With r²SCAN, we obtain for polar o-HfO₂ with 6.25% of the cations replaced by Y and 1.56% of the O sites left vacant as compensation ((111) film, +2% biaxial strain, Hf₃₀Y₂O₆₃ SQS cell, single domain, axis 1 = long axis, axis 3 ∥ P (fluorite reference)) (remark: not checked against measurements) an elastic constant C44 of 81 GPa, an elastic constant C55 of 49 GPa and an elastic constant C66 of 99 GPa.

With HSE, we obtain for Sc- and V-codoped o-ZrO₂ (Pca2₁), Sc at 6.25% and V at 6.25% of the cation sublattice (stress-free, one Zr₂₈Sc₂V₂O₆₄ SQS, monodomain, 1 = long axis, 3 = polarization direction with fluorite as the nonpolar reference) (remark: not checked against measurements; the polar phase is strongly distorted) an elastic constant C44 of 71 GPa, an elastic constant C55 of 40 GPa and an elastic constant C66 of 77 GPa.

With r2SCAN+rVV10, we obtain for Sn-doped polar orthorhombic Hf₀.₅Zr₀.₅O₂ (Pca2₁) with Sn on 6.25% of cation sites ((111) film, 0% biaxial strain, Hf₁₅Zr₁₅Sn₂O₆₄ SQS cell, single domain, axis 1 = long axis, axis 3 ∥ P (fluorite reference)) (remark: not checked against measurements) an elastic constant C44 of 93 GPa, an elastic constant C55 of 88 GPa and an elastic constant C66 of 131 GPa.

Calculations on polar o-Hf₀.₅Zr₀.₅O₂ with 3.12% of the cations replaced by Zn and 1.56% of the O sites left vacant as compensation (stress-free, one Zr₁₆Hf₁₅ZnO₆₃ SQS, monodomain, 1 = long axis, 3 = polarization direction with fluorite as the nonpolar reference) with r2SCAN+rVV10 (remark: not checked against measurements) yield an elastic constant C44 of 85 GPa, an elastic constant C55 of 84 GPa and an elastic constant C66 of 121 GPa.